According to HSE06, Cu3TaSe2S2 (space group Cmm2) has a computed VBM–CBM gap of 2.60 eV. When Nb3Te (Pm-3n) is measured, the band gap is 0 eV (A15, a metal, no gap). At the PBEsol level, Nb$_{3}$Te (space group Pm$\bar{3}$n) shows a computed VBM–CBM gap of 0.00 eV. According to HSE06, CuGeAsSe (space group Pmn2$_{1}$) has a computed VBM–CBM gap of 0.00 eV. According to HSEsol, BaCuSe$_{2}$ (space group P4/nmm) has a computed VBM–CBM gap of 0.00 eV. At the evGW0 level, rhenium ditelluride (ReTe$_{2}$) (space group P$\bar{1}$) shows a computed VBM–CBM gap of 1.04 eV. At the r2SCAN level, Na6Ag7 (space group R-3m) shows a computed VBM–CBM gap of 0.00 eV. At the G0W0 with spin-orbit coupling level, zircon-type scandium orthoarsenate (space group I4$_{1}$/amd) shows a computed VBM–CBM gap of 6.88 eV. At the r2SCAN level, Gd2Te3 (space group P-4m2) shows a computed VBM–CBM gap of 0.23 eV. At the HSE06+D3 level, RbBiO$_{2}$ (space group C2/c) shows a computed VBM–CBM gap of 2.96 eV. According to r2SCAN, Zr$_{3}$PtN (space group Cmcm) has a computed VBM–CBM gap of 0.00 eV. At the HSE06 level, CdSiN$_{2}$ (space group Pna2$_{1}$) shows a computed VBM–CBM gap of 2.81 eV. According to DD-r²SCANH with spin-orbit coupling, Ca2HgZnSe4 (space group I-42m) has a computed VBM–CBM gap of 2.34 eV.